Computed values

Task: estimate the DFT-PBEsol result for Co2PtNiSi4 (Pm, no. 6).
Answer: density of states within about 0.2 eV of the Fermi energy 0.296 states/eV per atom